Computed values

Task: estimate the r²SCAN shifted to the HSE06 gap result for N2 O3 Zr3 in Cmc2_1.
Answer: static index of refraction (electronic only) 2.26, high-frequency dielectric constant 5.10, refractive index at a wavelength of 589 nm 2.34, optical anisotropy Δn in the long-wavelength limit 0.136, optical birefringence at 589 nm 0.151 and Abbe number 22

Q: What does r²SCAN+rVV10 shifted to the HSE06 gap give for CsCoScSe3 in Cmcm?
A: The static index of refraction (electronic only) is 2.46, the high-frequency dielectric constant is 6.04, the refractive index at a wavelength of 589 nm is 2.98, the optical anisotropy Δn in the long-wavelength limit is 0.349, the optical birefringence at 589 nm is 1.023 and the direct absorption onset at α = 1 μm⁻¹ is 2.12 eV.

Task: estimate the r²SCAN+rVV10 shifted to the HSE06 gap result for Br6 In1 U1 in C2/m.
Answer: static index of refraction (electronic only) 2.34, high-frequency dielectric constant 5.45, refractive index at a wavelength of 589 nm 1.59, optical anisotropy Δn in the long-wavelength limit 0.533, optical birefringence at 589 nm 1.250 and direct absorption onset at α = 1 μm⁻¹ 1.51 eV

Task: estimate the r²SCAN+rVV10 shifted to the HSE06 gap result for C12H8CdN10S2 in Aea2.
Answer: static index of refraction (electronic only) 1.82, high-frequency dielectric constant 3.33, refractive index at a wavelength of 589 nm 1.88, optical anisotropy Δn in the long-wavelength limit 0.223, optical birefringence at 589 nm 0.247 and Abbe number 22